BEEF-vdW run on AlNiRhY2, (100) film, about 8 Å thick (on the ordered crystal's own axes) finished: workfunction = 3.7 eV
r2SCAN+SOC run on rock-salt ScAs (Fm-3m), (001) surface, 13.5 Å film finished: workfunction = 4.3 eV
SOGGA run on YPt2Sn (P63/mmc), (10-10) surface, 11.7 Å film finished: workfunction = 3.8 eV
HSE run on AuInZr (10-10) surface (P-62m), 12.4 Å film finished: workfunction = 4.0 eV
HSE03 run on VSn4Se10 (C2/m), sheet, 1 layer (remark: doubtful: this k-mesh is coarse for a metal) finished: workfunction = 6.3 eV
r2SCAN+D3(BJ)-ATM+SOC run on N5Nb2Zr3 (100) surface (C2/m), 18.4 Å film finished: workfunction = 4.5 eV
HISS run on GeO2, (001) film, about 10 Å thick, with Se for the outermost O (remark: doubtful: this k-mesh is coarse for a metal) finished: workfunction = 5.1 eV
HSE run on Au2CuMg3Y3 (10-10) surface (P-62m), 6.5 Å film finished: workfunction = 3.0 eV
HSE run on Ca3CuPd (010) surface (P21/m), 4.2 Å film finished: workfunction = 2.7 eV
LDA run on ordered TiIn0.5Ga0.5 (110) surface (P4/mmm), 8.1 Å film finished: workfunction = 4.3 eV
r²SCAN run on P2TiW (10-10) surface (P-3m1), 11.0 Å film finished: workfunction = 4.7 eV
rSCAN run on AlAs3B2 (100) surface (I-4m2), 7.1 Å film finished: workfunction = 4.8 eV
HISS+SOC run on Cu2MgSc, (10-10) film, about 11 Å thick (on the ordered crystal's own axes), with Ag for the outermost Cu finished: workfunction = 3.9 eV
LDA run on Cu6PdPt5 (001) surface (P2/m), 19.5 Å film finished: workfunction = 5.7 eV
GGA-PBEsol run on CuMg4O5 (110) surface (I4/mmm), 8.4 Å film (remark: doubtful) finished: workfunction = 3.7 eV
GGA-PBEsol run on MgSc3Zn (110) surface (Cmcm), 9.1 Å film finished: workfunction = 3.4 eV
optB88-vdW run on TiPd7 (I4/mmm), (100) surface, 9.7 Å film finished: workfunction = 4.9 eV
r2SCAN+SOC run on Al8In (001) surface (I4/mmm), 4.0 Å film finished: workfunction = 4.5 eV
GGA-PBEsol run on CuGaIrZn (100) surface (I-4m2), 5.7 Å film finished: workfunction = 4.7 eV
r²SCAN run on AuRu4Sc5 (110) surface (P4/mmm), 9.1 Å film finished: workfunction = 4.0 eV
vdW-DF2 run on La3Rh2CuIn3 (P-62m), (10-10) surface, 19.5 Å film finished: workfunction = 3.2 eV
r²SCAN run on Ag3Ca2Mg (10-10) surface (P-3m1), 13.0 Å film finished: workfunction = 3.3 eV
GGA-PBEsol run on Fe6Ga (R-3m), (0001) surface, 5.7 Å film finished: workfunction = 4.0 eV
HISS run on InMg2SnSr (100) surface (I4mm), 9.3 Å film (remark: doubtful: the k-mesh, or the interpolation on it, may be too coarse) finished: workfunction = 3.5 eV
r²SCAN run on Au4Bi3Sn2 (001) surface (C2/m), 8.1 Å film finished: workfunction = 4.3 eV
optB88-vdW run on Ir3Zn7 (100) surface (C2/m), 13.3 Å film finished: workfunction = 5.1 eV
r2SCAN+SOC run on Mo2Nb3W (001) surface (Imma), 6.8 Å film finished: workfunction = 4.7 eV
HSE run on Ru2Sn3Ti3 (10-10) surface (P-62m), 18.8 Å film finished: workfunction = 4.2 eV
r2SCAN+rVV10 run on MgSc3Ni2 (P4/mmm), (110) surface, 6.7 Å film finished: workfunction = 3.6 eV
HSE run on InPd2Y2 (100) surface (P4/mbm), 7.7 Å film finished: workfunction = 3.0 eV
GGA-PBEsol run on Sc4HfRu (P4/mmm), (110) surface, 9.0 Å film finished: workfunction = 3.5 eV
HSE run on CrRh2 (Cmcm), (010) surface, 13.7 Å film finished: workfunction = 4.9 eV